Simulation summary

HSE06+D3(BJ) run on TeS (#5) (remark: doubtful: the cell and its end members may not have kept one structure) finished: enthalpy of mixing ΔH_mix with respect to pure P3221 sulfur and P3221 tellurium = 54.31 meV per atom